Computed values

the reaction 2 Ni(dmap)2(g) + SiHCl3(g) + H2(g) → Ni2Si(s) + 2 Hdmap(g) + 2 CH3N(CH3)CH2C(CH3)O(g) + 3 HCl(g) (Hdmap: 1-dimethylamino-2-propanol, dmap: 1-dimethylamino-2-propoxide) was studied in optB88-vdW//rev-vdW-DF2 (remark: this method missed its lab check, putting depositions too far uphill), where its electronic reaction energy equals 1.45 eV, its reaction free energy with each gas at 1 bar (200 °C) equals -1.76 eV, its reaction free energy with each gas at 1 bar (300 °C) equals -2.39 eV and its reaction free energy with each gas at 1 bar (400 °C) equals -3.02 eV. the reaction Pt(CH3)2(CO)2(g) + HCOOH(g) → Pt(s) + CO2(g) + 2 CO(g) + 2 CH4(g) was studied in rev-vdW-DF2 (remark: this method missed its lab check, putting depositions too far uphill), where its electronic reaction energy equals -0.77 eV, its reaction free energy with each gas at 1 bar (200 °C) equals -2.63 eV, its reaction free energy with each gas at 1 bar (300 °C) equals -2.98 eV and its reaction free energy with each gas at 1 bar (400 °C) equals -3.32 eV.